Task: estimate the r2SCAN+rVV10 result for CaYNi2 (space group R3m).
Answer: R at λ = 450 nm 48 %, R at λ = 550 nm 46 %, R at λ = 633 nm 51 % and R at λ = 650 nm 52 %

Q: What does r2SCAN give for HfMn4Sn (space group F-43m, cubic)?
A: The R at λ = 450 nm is 53 %, the R at λ = 550 nm is 58 %, the R at λ = 633 nm is 58 % and the R at λ = 650 nm is 58 %.

Task: estimate the r2SCAN result for BaAgIn2 (space group Cmcm, orthorhombic).
Answer: R at λ = 450 nm 54 %, R at λ = 550 nm 54 %, R at λ = 633 nm 51 % and R at λ = 650 nm 51 %

Q: What does r2SCAN give for BaAu2Al2 (space group C2/c)?
A: The R at λ = 450 nm is 47 %, the R at λ = 550 nm is 52 %, the R at λ = 633 nm is 54 % and the R at λ = 650 nm is 55 %.

Task: estimate the r2SCAN result for La2SnSi2 (space group Cmmm, orthorhombic).
Answer: R at λ = 450 nm 46 %, R at λ = 550 nm 57 %, R at λ = 633 nm 58 % and R at λ = 650 nm 57 %

Q: What does r2SCAN give for RhIr5Al6 (space group Cmmm, orthorhombic)?
A: The R at λ = 450 nm is 39 %, the R at λ = 550 nm is 43 %, the R at λ = 633 nm is 47 % and the R at λ = 650 nm is 48 %.

Task: estimate the r2SCAN result for Sr2AgGe2 (space group C2/m, monoclinic).
Answer: R at λ = 450 nm 44 %, R at λ = 550 nm 41 %, R at λ = 633 nm 38 % and R at λ = 650 nm 39 %

Q: What does r2SCAN give for Pu3Pb (space group Pm-3m, cubic)?
A: The R at λ = 450 nm is 51 %, the R at λ = 550 nm is 59 %, the R at λ = 633 nm is 56 % and the R at λ = 650 nm is 56 %.

Task: estimate the r2SCAN result for Pd6GaAs (space group P4/mmm, tetragonal).
Answer: R at λ = 450 nm 66 %, R at λ = 550 nm 66 %, R at λ = 633 nm 66 % and R at λ = 650 nm 66 %

Task: estimate the r2SCAN result for LaPd4ZnAl2 (space group R-3m, rhombohedral).
Answer: R at λ = 450 nm 48 %, R at λ = 550 nm 60 %, R at λ = 633 nm 74 % and R at λ = 650 nm 75 %

Task: estimate the r2SCAN+rVV10 result for Ba2AlSb2 (space group Ibam, orthorhombic).
Answer: R at λ = 450 nm 37 %, R at λ = 550 nm 32 %, R at λ = 633 nm 30 % and R at λ = 650 nm 31 %

Task: estimate the r2SCAN+rVV10 result for SrPdBi (space group P6_3/mmc, hexagonal).
Answer: R at λ = 450 nm 47 %, R at λ = 550 nm 41 %, R at λ = 633 nm 42 % and R at λ = 650 nm 41 %

Task: estimate the r2SCAN result for La2GaAl2Si (space group P-6m2, hexagonal).
Answer: R at λ = 450 nm 47 %, R at λ = 550 nm 48 %, R at λ = 633 nm 50 % and R at λ = 650 nm 50 %

Task: estimate the r2SCAN result for Y6GeC2Se3 (space group C2/m).
Answer: R at λ = 450 nm 28 %, R at λ = 550 nm 33 %, R at λ = 633 nm 34 % and R at λ = 650 nm 34 %

Q: What does r2SCAN give for PaNi2H6 (space group P6/mmm)?
A: The R at λ = 450 nm is 39 %, the R at λ = 550 nm is 40 %, the R at λ = 633 nm is 38 % and the R at λ = 650 nm is 37 %.

Q: What does r2SCAN give for Ba4MgIn2 (space group R-3m)?
A: The R at λ = 450 nm is 51 %, the R at λ = 550 nm is 52 %, the R at λ = 633 nm is 46 % and the R at λ = 650 nm is 44 %.

Task: estimate the r2SCAN result for Ba2Pd3Si5 (space group Ibam).
Answer: R at λ = 450 nm 42 %, R at λ = 550 nm 47 %, R at λ = 633 nm 51 % and R at λ = 650 nm 52 %

Task: estimate the r2SCAN result for Sr2AgIn5 (space group Cmcm, orthorhombic).
Answer: R at λ = 450 nm 62 %, R at λ = 550 nm 60 %, R at λ = 633 nm 62 % and R at λ = 650 nm 62 %

Task: estimate the r2SCAN+U result for CoO2 (space group Pnnm, orthorhombic).
Answer: R at λ = 450 nm 36 %, R at λ = 550 nm 29 %, R at λ = 633 nm 33 % and R at λ = 650 nm 34 %